First-principles data

C4H10Bi in P2_1/c, No. 14 by r²SCAN shifted to the HSE06 gap+SOC => onset of direct absorption at 1 per μm 2.92 eV, calculated onset above band gap 0.00 eV, onset of direct absorption at 10 per μm 3.17 eV, direct absorption at 589 nm 0.00 per μm, efficiency of an ideal solar cell 0.5 μm thick by direct absorption 5.5 %
AtBr4K in I4/mcm, No. 140 by r²SCAN+rVV10 shifted to the HSE06 gap => onset of direct absorption at 1 per μm 2.90 eV, calculated onset above band gap 0.13 eV, onset of direct absorption at 10 per μm 3.32 eV, direct absorption at 589 nm 0.00 per μm, efficiency of an ideal solar cell 0.5 μm thick by direct absorption 5.2 %
Cl6CsSbSr in P312, No. 149 by r²SCAN+rVV10 shifted to the HSE06 gap => onset of direct absorption at 1 per μm 4.40 eV, calculated onset above band gap 0.02 eV, onset of direct absorption at 10 per μm 4.48 eV, direct absorption at 589 nm 0.00 per μm, efficiency of an ideal solar cell 0.5 μm thick by direct absorption 0.0 %
ClO3TiTm in C2/m, No. 12 by r²SCAN shifted to the HSE06 gap (remark: 4f levels left out) => onset of direct absorption at 1 per μm 4.89 eV, calculated onset above band gap 0.04 eV, onset of direct absorption at 10 per μm 5.37 eV, direct absorption at 589 nm 0.00 per μm, efficiency of an ideal solar cell 0.5 μm thick by direct absorption 0.0 %
BaLu2O4 in Cmcm, No. 63 by r²SCAN shifted to the HSE06 gap => onset of direct absorption at 1 per μm 5.08 eV, calculated onset above band gap 0.71 eV, onset of direct absorption at 10 per μm 6.03 eV, direct absorption at 589 nm 0.00 per μm, efficiency of an ideal solar cell 0.5 μm thick by direct absorption 0.0 %
CaI6K2Mn in R-3, No. 148 by r²SCAN+U+rVV10 shifted to the HSE06 gap => onset of direct absorption at 1 per μm 4.32 eV, calculated onset above band gap 0.05 eV, onset of direct absorption at 10 per μm 4.53 eV, direct absorption at 589 nm 0.00 per μm, efficiency of an ideal solar cell 0.5 μm thick by direct absorption 0.0 %
Cl6GdNa3 in R3, No. 146 by r²SCAN+rVV10 shifted to the HSE06 gap => onset of direct absorption at 1 per μm 6.64 eV, calculated onset above band gap 0.17 eV, onset of direct absorption at 10 per μm 6.75 eV, direct absorption at 589 nm 0.00 per μm, efficiency of an ideal solar cell 0.5 μm thick by direct absorption 0.0 %
F8GeHgLi2 in C2/m, No. 12 by r²SCAN shifted to the HSE06 gap => onset of direct absorption at 1 per μm 5.75 eV, calculated onset above band gap 0.81 eV, onset of direct absorption at 10 per μm 7.05 eV, direct absorption at 589 nm 0.00 per μm, efficiency of an ideal solar cell 0.5 μm thick by direct absorption 0.0 %
NH5FeP3O10 in C2/c by r²SCAN+U shifted to the HSE06 gap => onset of direct absorption at 1 per μm 4.23 eV, calculated onset above band gap 0.05 eV, onset of direct absorption at 10 per μm 4.41 eV, direct absorption at 589 nm 0.00 per μm, efficiency of an ideal solar cell 0.5 μm thick by direct absorption 0.0 %
C8H8CdN4S2 in C2/c, No. 15 by r²SCAN+rVV10 shifted to the HSE06 gap => onset of direct absorption at 1 per μm 4.51 eV, calculated onset above band gap 0.14 eV, onset of direct absorption at 10 per μm 4.63 eV, direct absorption at 589 nm 0.00 per μm, efficiency of an ideal solar cell 0.5 μm thick by direct absorption 0.0 %
Be4(P2S6)3 in C2/m by r²SCAN+rVV10 shifted to the HSE06 gap => onset of direct absorption at 1 per μm 3.13 eV, calculated onset above band gap 0.37 eV, onset of direct absorption at 10 per μm 3.80 eV, direct absorption at 589 nm 0.00 per μm, efficiency of an ideal solar cell 0.5 μm thick by direct absorption 3.5 %
O2SrZn in P3_121, No. 152 by r²SCAN shifted to the HSE06 gap => onset of direct absorption at 1 per μm 3.88 eV, calculated onset above band gap 0.02 eV, onset of direct absorption at 10 per μm 4.56 eV, direct absorption at 589 nm 0.00 per μm, efficiency of an ideal solar cell 0.5 μm thick by direct absorption 0.1 %